Simulation summary

Within PET-OMat-S (machine-learned potential), Ni2RuWGe2 (space group No. 99) is found to have a bulk modulus B of 203 GPa.